compound & space group & system & functional & remark & result \\
\hline
Ba$_2$TcH$_7$ & Cm, No. 8 & - & MS-B86bl & - & calculated electronic band gap 1.87 eV \\
LaAuO2 & R-3m & +0.5% biaxial strain in the (0001) plane & BLYP & - & E$_{strained}$ − E$_{unstrained}$ 0.486 meV atom⁻¹; avg. in-plane stress (+ = tension) 0.732 GPa \\
pseudobrookite-type Sc$_2$TiO$_5$ & - & - & r²SCAN & - & cell parameter a 3.872 Å; lattice constant b 10.26 Å; c-axis lattice parameter 10.06 Å; mass per unit volume 3.620 g cm⁻³; mean NN distance 1.968 Å \\
ZrIn2Zn & I4/mmm & - & PET-OMat-S (machine-learned potential) & - & E$_{form}$ -0.16 eV atom⁻¹ \\
SrHfP$_2$O$_8$ & P-3m1, No. 164 & - & PBEsol & - & Debye temperature from elastic constants 430.5 K \\
FeF$_4$ & Cmmm, No. 65 & - & HSE06 & not the ground state & calculated electronic band gap 2.51 eV \\
Cu2MgSiS4 & I-42m & - & PBEsol & - & elastic stiffness c13 69.30 GPa; elastic stiffness c33 101.3 GPa; elastic stiffness c44 40.66 GPa; polycrystalline Poisson's ratio ν (Hill average) 0.341; polycrystalline longitudinal sound velocity 5.954 km/s; shear sound speed (polycrystalline) 2.928 km/s \\
Sn5SiO12 & Cm & - & optB86b-vdW & doubtful: it includes the strain energy of another functional's geometry & excess enthalpy over a mechanical mixture of Ibam SiO$_2$ and Ibam SnO$_2$ 49.78 meV atom⁻¹ \\
Nd3SiN & Pm-3m & - & MACE-MPA-0 (machine-learned potential) & - & atomic volume 23.4 Å^3/atom \\
Sc$_3$MnPb$_2$ & P-3m1, No. 164 & - & HSE06 & - & E$_{form}$ -0.35 eV atom⁻¹ \\
NbReSe2Te2 & P3m1 & - & r2SCAN+rVV10 & - & mass per unit volume 8.006 g cm⁻³; mean NN distance 2.624 Å; cell parameter a 3.541 Å; c-axis lattice parameter 13.22 Å; average nearest-neighbor distance at the 6-coordinate Re site 2.611 Å \\
Mg$_3$CdSe$_4$ & P-43m, No. 215 & - & PET-MAD-S 1.6 (machine-learned potential) & - & excess enthalpy over a mechanical mixture of F-43m MgSe and F-43m CdSe 0.516 meV atom⁻¹ \\
CdSnS$_2$ & C2/m, No. 12 & +2.4% biaxial strain in the (001) plane & r2SCAN+SOC & - & atomic volume 23.0 Å^3/atom \\
K$_2$MnCl$_4$Br$_2$ & I4/mmm, No. 139 & +2.4% biaxial strain in the (001) plane & DD-r2SCANH & - & calculated electronic band gap 2.07 eV \\
Sn$_2$GeS$_3$ & Cm, No. 8 & - & PBEsol & - & atomic volume 22.3 Å^3/atom \\
TiTaNb2C2 & P3m1 & - & PET-OMAD-S (machine-learned potential) & - & Voigt–Reuss–Hill shear modulus 72.45 GPa; aggregate Young's modulus Y (VRH) 192.2 GPa; elastic stiffness c11 362.8 GPa; elastic stiffness c12 96.57 GPa; elastic stiffness c13 105.2 GPa; elastic stiffness c33 320.2 GPa \\
Sr$_4$ZnAu & P4/mmm, No. 123 & - & LDA & - & N(E) within ~0.2 eV of E$_F$ 1.273 states/eV per atom \\
ScBSe$_3$ & R-3c, No. 167 & - & PBEsol & - & bulk modulus B$_0$ 64 GPa \\
CrGa$_4$ & Im-3m, No. 229 & - & LDA & doubtful & N(E) within ~0.4 eV of E$_F$ 0.200 states/eV per atom \\
NiAl7 & Fm-3m & on the lattice of TiAl7 & LDA & doubtful: the k-mesh, or the interpolation on it, may be too coarse & N(E) within ~0.2 eV of E$_F$ 0.479 states/eV per atom \\
In3Ga3Sb2P4 & Cm & -1.6% biaxial strain in the (001) plane & PBEsol & - & E$_{strained}$ − E$_{unstrained}$ 4.651 meV atom⁻¹; avg. in-plane stress (+ = tension) -1.887 GPa \\
CaMgTi2O6 & R3 & - & HSE06 & doubtful & orientationally averaged effective hole mass (harmonic average) 2.035 m_0 \\
Cd$_2$HfSnO$_6$ & R3, No. 146 & - & MS2 & doubtful: it includes the strain energy of another functional's geometry & excess enthalpy over a mechanical mixture of R3c CdSnO$_3$ and R3c CdHfO$_3$ -3.781 meV atom⁻¹ \\
VWGe2Si2 & C2/m & - & PBEsol+DMFT & - & maximum long-time d-shell magnetic moment in the paramagnetic phase 0.203 μ_B; largest equal-time local magnetic moment of any d shell 1.825 μ_B; QP mass enhancement 1.140 \\